First-principles data

According to r²SCAN, tetragonal VAg2GeO5 [#129] has a maximum local spin moment of 1.040 μB.
At the PET-MAD-S 1.6 (machine-learned potential) level, tetragonal AuLi3I4 [#139] shows a formation energy per atom of -1.10 eV per atom.
According to GGA-PBE, trigonal In2NP [#156] has a volume of 21.0 A^3/atom.
According to GGA-PBE, trigonal NbTa2HfN4 [#156] has a formation energy per atom of -0.87 eV per atom.
At the RPBE level, SiGe [P3m1] shows a formation energy per atom of 0.05 eV per atom.
According to LAK, monoclinic VNbO5 [#8] has a theoretical direct gap Eg,dir of 2.392 eV.
At the GGA-PBE level, orthorhombic Ni8Sm3B6 [#69] (remark: 4f levels left out) shows a theoretical band gap on the k-point mesh, which may exceed the true gap (0 if below 0.1 eV) of 0.00 eV.
At the SevenNet-0 (machine-learned potential) level, hexagonal ZrTaSe2 [#187] shows an incompressibility of 80 GPa.
According to DFT-LDA, delafossite copper indium oxide [#166] (+1% (10-10) biaxial strain) has a strain-induced change in total energy of 2.301 meV atom⁻¹ and a direction-averaged in-plane stress σip (positive for tension) of 2.699 GPa.
At the DFT-LDA level, TiTaCo6 [P4/mmm] shows an average DOS within approximately ±0.2 eV of the Fermi level of 1.098 states/eV per atom.
At the DFT-LDA level, trigonal Cd3MgS2Se2 [#156] shows a formation energy per atom of -0.75 eV per atom.
At the revTPSS level, PtAg4 [Im-3m] shows an average DOS within approximately ±0.2 eV of the Fermi level of 0.258 states/eV per atom.